formula & space group & case & method & remark & result \\
\hline
4H-SiC & P6$_{3}$mc & B substitutional on C (BC), 4H polytype, quasicubic carbon site, -1 charge state, defect density 1 × 10²⁰ cm⁻³, relaxation time approximation at 300 K without phonon-electron scattering & PBEsol (partly with r²SCAN force constants) + T-matrix and Boltzmann transport & the same calculation in r2SCAN missed its lab check on dopants that give free carriers; the defect's scattering is probably a little low; the change in the bonds probably reaches beyond the atoms calculated & phonon frequency f_50 at 50% of the accumulated κ$_{ph}$ 4.5 THz; phonon mean free path Λ corresponding to a normalized cumulative thermal conductivity of 50% 1000 nm \\
HfO$_{2}$ (monoclinic, P21/c) & - & +2% biaxial strain relative to the polar phase's (001) plane, lowest-energy orientation for this phase & r²SCAN+rVV10 & - & mean Born effective charge on Hf atoms 5.14 e; mean Born effective charge on O atoms -2.57 e \\